Simulation summary

r²SCAN gives the B_i-C_i defect pair in molybdenum (Mo) (Im-3m, #229) (supercell of 108 sites, d(B–C) = 1.58 Å, no host neighbors in common, CN(B–Mo) = 4, CN(C–Mo) = 4) (remark: not checked against measurements; the interaction reaches far, so further shells and periodic images may matter) a binding energy (positive if they attract) of -0.973 eV.

RPBE on rescaled r2SCAN geometries predicts that the Ti-P pair (Ti on Al's site and P on Al's site) in Al (Fm-3m) (108-site supercell, 4.66 Å apart, on lattice sites 4.88 Å apart, sharing 2 host neighbours) (remark: the same calculation in r2SCAN missed its lab check on indium's pairs in Cu and Ag) has a binding energy (positive if they attract) of 0.060 eV.

r²SCAN predicts that the Mn_Co + N_i defect complex in cobalt (Co) (Fm-3m, #225) (108-site supercell, pair separation 3.07 Å, 3 common host neighbors, N coordinated by 6 Co) (remark: not checked against measurements; r2SCAN overstates cobalt's moment) has a binding energy (positive if they attract) of 0.073 eV.

r²SCAN gives the Ti_Al–O_Ni pair with O off-center in nickel monoaluminide (NiAl) (Pm-3m, #221) (CsCl prototype, 108-site cell, d_pair = 1.97 Å, d_sites = 2.48 Å, 3 host atoms neighboring both defects, O adjacent to 3 Al + 1 Ni) (remark: not checked against measurements; may include binding to the vacancy beside O) a binding energy (positive if they attract) of 0.551 eV.

r2SCAN+rVV10 gives one Sc atom on free-standing pristine monolayer 1T-HfS2 (remark: this method missed its lab check; may not be converged) a binding energy (at its deepest site, against the free atom, positive if bound) of 4.25 eV, an energy relative to the free atom (at the transition state for passing through) of -0.89 eV, an energy relative to bulk Sc (at its deepest site) of -0.06 eV and an energy relative to bulk Sc (at the transition state for passing through) of 3.31 eV.

RPBE-D3(0) on r2SCAN+rVV10 geometries gives one S atom on free-standing monolayer 1H-WSe2 with two Se vacancies, one in each face and as close as they can be (remark: barely checked against measurements) a binding energy (at its deepest site, against the free atom, positive if bound) of 5.54 eV and an energy relative to an adatom on the pristine sheet (at its deepest site) of -3.86 eV.

rev-vdW-DF2 gives one Sr atom on free-standing monolayer 1H-NbS2 with one S vacancy in the upper face (remark: the same calculation in r2SCAN+rVV10 missed its lab check; a site away from the opening is lower) a binding energy (at its deepest site, against the free atom, positive if bound) of 4.45 eV, an energy relative to bulk Sr (at its deepest site) of -2.86 eV and an energy relative to an adatom on the pristine sheet (at its deepest site) of 0.66 eV.

RPBE on rescaled r2SCAN geometries predicts that the As-H pair (As on Si's site and interstitial H) in NiSi (Pnma) (MnP type structure, 96-site supercell, 2.15 Å apart, sharing 2 host neighbours, H beside 3 Ni and 1 Si) (remark: not checked against measurements) has a binding energy (positive if they attract) of -0.101 eV.

r2SCAN+rVV10 gives single Pb atom on freestanding monolayer 1H-MoSe2 with a V_Mo defect (remark: this method missed its lab check) a binding energy (at its deepest site, against the free atom, positive if bound) of 3.87 eV, an energy relative to the free atom (at the transition state for passing through) of -2.46 eV, an energy relative to bulk Pb (at its deepest site) of -0.77 eV, an energy relative to bulk Pb (at the transition state for passing through) of 0.65 eV, an energy relative to an adatom on the pristine sheet (at its deepest site) of -2.82 eV and an energy relative to an adatom on the pristine sheet (at the transition state for passing through) of -1.40 eV.

HSE06-D3(BJ) on r2SCAN+rVV10 geometries gives one H atom on free-standing graphene with a six-atom hole (one ring) whose 6 rim atoms each carry one H (remark: barely checked against measurements) a binding energy (at its deepest site, against the free atom, positive if bound) of 1.96 eV, an energy relative to ½ H2 (at its deepest site) of 0.30 eV and an energy relative to an adatom on the pristine sheet (at its deepest site) of -1.19 eV.

HSE06+rVV10 on r2SCAN+rVV10 geometries gives one Zn atom on suspended monolayer 1H-MoS2 where the two S atoms of one column are both exchanged for O (remark: the same calculation in r2SCAN+rVV10 missed its lab check) a binding energy (at its deepest site, against the free atom, positive if bound) of 0.29 eV, an energy relative to the free atom (at the transition state for passing through) of 4.15 eV, an energy relative to an adatom on the pristine sheet (at its deepest site) of -0.08 eV and an energy relative to an adatom on the pristine sheet (at the transition state for passing through) of 4.36 eV.

RPBE-D3(0) on r2SCAN+rVV10 geometries predicts that one O atom on free-standing monolayer h-BN with a single B vacancy whose 3 rim atoms are replaced by O (remark: barely checked against measurements) has a binding energy (at its deepest site, against the free atom, positive if bound) of 1.76 eV, an energy relative to ½ O2 (at its deepest site) of 1.12 eV and an energy relative to an adatom on the pristine sheet (at its deepest site) of -0.16 eV.